Simulation summary

At the TM level, LaRuAs2 [R-3m] shows a formation energy from the elements of -0.90 eV per atom. According to DFT (PBEsol), Ag2Au2SnPbO4 [C2] (+1% isotropic strain within the (001) plane) (remark: without LO-TO splitting) has a top zone-centre optical mode of 534 cm⁻¹. According to mBEEF, Ti2PtAl5 [Cmmm] (remark: doubtful: it includes the strain energy of another functional's geometry) has a formation energy from the elements of -0.71 eV per atom. According to PET-OMat-S (machine-learned potential), Lu2PtAg [P4/mmm] has a VRH shear modulus G of 35.62 GPa, an E_VRH of 94.06 GPa, an elastic stiffness constant C11 of 127.6 GPa, an elastic stiffness constant C12 of 73.24 GPa, an elastic stiffness constant C13 of 63.56 GPa and an elastic stiffness constant C33 of 130.1 GPa.